DFT results

Task: estimate the PET-OMat-S (machine-learned potential) result for BiTaTi<sub>2</sub> (P4/mmm, tetragonal).
Answer: c<sub>44</sub> 58.77 GPa, Poisson's ratio (Voigt–Reuss–Hill average) 0.308, longitudinal wave velocity of the polycrystalline aggregate 4.202 km s⁻¹, transverse wave speed c<sub>T</sub> in a polycrystalline solid 2.215 km s⁻¹ and Θ<sub>D</sub> (elastic) 275.8 K

Task: estimate the PBEsol result for Cd3Hg2SeTe4 (R3m).
Answer: c<sub>44</sub> 12.08 GPa, Poisson's ratio (Voigt–Reuss–Hill average) 0.354, longitudinal wave velocity of the polycrystalline aggregate 3.039 km s⁻¹, transverse wave speed c<sub>T</sub> in a polycrystalline solid 1.446 km s⁻¹ and Θ<sub>D</sub> (elastic) 150.8 K

Task: estimate the PET-OMAD-S (machine-learned potential) result for ordered In<sub>0.4</sub>Al<sub>0.6</sub>As (I-4m2, tetragonal).
Answer: c<sub>44</sub> 38.69 GPa, Poisson's ratio (Voigt–Reuss–Hill average) 0.293, hardness (Vickers, empirical estimate) 4.469 GPa, longitudinal wave velocity of the polycrystalline aggregate 4.703 km s⁻¹, transverse wave speed c<sub>T</sub> in a polycrystalline solid 2.544 km s⁻¹ and Θ<sub>D</sub> (elastic) 289.6 K

Q: What does PET-MAD-S 1.6 (machine-learned potential) give for AlHf<sub>2</sub> (P6<sub>3</sub>/mmc, hexagonal)?
A: The c<sub>44</sub> is 59.21 GPa, the Poisson's ratio (Voigt–Reuss–Hill average) is 0.264, the longitudinal wave velocity of the polycrystalline aggregate is 4.222 km s⁻¹, the transverse wave speed c<sub>T</sub> in a polycrystalline solid is 2.390 km s⁻¹ and the Θ<sub>D</sub> (elastic) is 292.7 K.

Task: estimate the PET-OMat-S (machine-learned potential) result for BaAu2ZnGa (I-4m2).
Answer: c<sub>44</sub> 20.51 GPa, Poisson's ratio (Voigt–Reuss–Hill average) 0.374, longitudinal wave velocity of the polycrystalline aggregate 2.806 km s⁻¹, transverse wave speed c<sub>T</sub> in a polycrystalline solid 1.260 km s⁻¹ and Θ<sub>D</sub> (elastic) 147.0 K

Q: What does PBEsol give for Ca2PdAu (Fm-3m)?
A: The c<sub>44</sub> is 29.41 GPa, the Poisson's ratio (Voigt–Reuss–Hill average) is 0.312, the longitudinal wave velocity of the polycrystalline aggregate is 3.595 km s⁻¹, the transverse wave speed c<sub>T</sub> in a polycrystalline solid is 1.879 km s⁻¹ and the Θ<sub>D</sub> (elastic) is 223.7 K.

Task: estimate the MACE-MPA-0 (machine-learned potential) result for BaPt3 (R-3m).
Answer: c<sub>44</sub> 5.41 GPa and Poisson's ratio (Voigt–Reuss–Hill average) 0.333

Q: What does MACE-MPA-0 (machine-learned potential) give for CaCuAl6 (P4/mmm)?
A: The c<sub>44</sub> is 39.39 GPa, the Poisson's ratio (Voigt–Reuss–Hill average) is 0.272, the longitudinal wave velocity of the polycrystalline aggregate is 6.415 km s⁻¹, the transverse wave speed c<sub>T</sub> in a polycrystalline solid is 3.591 km s⁻¹ and the Θ<sub>D</sub> (elastic) is 446.4 K.

Q: What does PET-OMat-S (machine-learned potential) give for Ag<sub>3</sub>IrSc<sub>4</sub> (P4/mmm, tetragonal)?
A: The c<sub>44</sub> is 52.55 GPa, the Poisson's ratio (Voigt–Reuss–Hill average) is 0.339, the longitudinal wave velocity of the polycrystalline aggregate is 4.302 km s⁻¹, the transverse wave speed c<sub>T</sub> in a polycrystalline solid is 2.124 km s⁻¹ and the Θ<sub>D</sub> (elastic) is 264.4 K.

Q: What does PET-OMat-S (machine-learned potential) give for Fe<sub>3</sub>TiZr<sub>2</sub> (R-3m, rhombohedral)?
A: The c<sub>44</sub> is 30.41 GPa, the Poisson's ratio (Voigt–Reuss–Hill average) is 0.336, the longitudinal wave velocity of the polycrystalline aggregate is 5.075 km s⁻¹, the transverse wave speed c<sub>T</sub> in a polycrystalline solid is 2.521 km s⁻¹ and the Θ<sub>D</sub> (elastic) is 339.5 K.

Q: What does PBEsol give for In2GeS (I-42d)?
A: The c<sub>44</sub> is 28.72 GPa, the highest Gamma-point phonon wavenumber of the calculated cell is 241.5 cm⁻¹, the Poisson's ratio (Voigt–Reuss–Hill average) is 0.316, the longitudinal wave velocity of the polycrystalline aggregate is 3.925 km s⁻¹, the transverse wave speed c<sub>T</sub> in a polycrystalline solid is 2.034 km s⁻¹ and the Θ<sub>D</sub> (elastic) is 224.7 K.

Q: What does PET-OMAD-S (machine-learned potential) give for ScAgGeS<sub>4</sub> (I-4, tetragonal)?
A: The c<sub>44</sub> is 11.06 GPa, the Poisson's ratio (Voigt–Reuss–Hill average) is 0.410, the longitudinal wave velocity of the polycrystalline aggregate is 3.211 km s⁻¹, the transverse wave speed c<sub>T</sub> in a polycrystalline solid is 1.255 km s⁻¹ and the Θ<sub>D</sub> (elastic) is 146.4 K.